First-principles data

CuNaSiS3 (space group Cc)
functional: DD-RSH-CAM with spin-orbit coupling
computed excess of the least direct gap over the band gap by DD-RSH-CAM: 0.02 eV